Simulation summary

r²SCAN predicts that an O atom (bonded to 1 In and 3 Ga; 2.93 Å from the defect) at an O vacancy holding one H (charge -1; as H on metal; the missing O was bonded to 1 In and 2 Ga; nearest metals In at 1.5 Å, Ga at 1.7 Å, Ga at 2.7 Å, Ga at 3.5 Å and In at 3.7 Å) in indium gallium oxide (amorphous, 1 In per 1 Ga) (remark: not checked against measurements; a learned potential made the glass; metals trap two of the electrons, and in HSE06 such forms are almost never as stable as charge +1; without the cell's charged background, about 0.2 eV higher per unit of positive charge; with the core hole its sign may differ) has an initial-state O 1s binding-energy shift (relative to its element's mean in the defect-free film) of 0.12 eV and an initial-state O 1s binding-energy shift (relative to the same atom without the defect) of 0.15 eV.
r²SCAN gives an O atom (bonded to 1 In, 1 Ga and 1 Zn; 2.25 Å from the defect) at interstitial H (charge -1; as a hydroxyl; nearest metals Ga at 2.4 Å, In at 2.5 Å, In at 2.6 Å, Zn at 2.7 Å and In at 3.0 Å) in amorphous In-Ga-Zn-O (In:Ga:Zn = 2:1:1) (remark: not checked against measurements; a learned potential made the glass; it may ionize in a larger cell; metals trap two of the electrons, and in HSE06 such forms are almost never as stable as charge +1; without the cell's charged background, about 0.2 eV higher per unit of positive charge; with the core hole its sign may differ) an initial-state O 1s binding-energy shift (relative to its element's mean in the defect-free film) of -0.16 eV and an initial-state O 1s binding-energy shift (relative to the same atom without the defect) of -0.05 eV.
r²SCAN gives an O atom (bonded to 3 In and 1 Ga; 2.81 Å from the defect) at an O vacancy holding one H (charge +1; as H on metal; the missing O was bonded to 3 In and 1 Ga; nearest metals Ga at 1.8 Å, In at 2.3 Å, In at 2.4 Å, In at 2.8 Å and In at 3.7 Å) in indium gallium oxide (amorphous, 3 In per 1 Ga) (remark: not checked against measurements; a learned potential made the glass; without the cell's charged background, about 0.2 eV higher per unit of positive charge; with the core hole its sign may differ) an initial-state O 1s binding-energy shift (relative to its element's mean in the defect-free film) of 0.40 eV and an initial-state O 1s binding-energy shift (relative to the same atom without the defect) of 0.11 eV.
r²SCAN gives an O atom (bonded to 2 Ga and 1 Zn; 3.48 Å from the defect) at an O vacancy (charge +2; the missing O was bonded to 1 In and 2 Ga; nearest metals Ga at 2.2 Å, In at 2.5 Å, Ga at 2.7 Å, Ga at 3.2 Å and In at 3.7 Å) in amorphous InGaZnO$_{4}$ generated with a cooling rate of 3 K/ps (remark: not checked against measurements; a learned potential made the glass; includes a lasting rearrangement of the glass; without the cell's charged background, about 0.2 eV higher per unit of positive charge; with the core hole its sign may differ) an initial-state O 1s binding-energy shift (relative to its element's mean in the defect-free film) of 0.61 eV and an initial-state O 1s binding-energy shift (relative to the same atom without the defect) of 0.44 eV.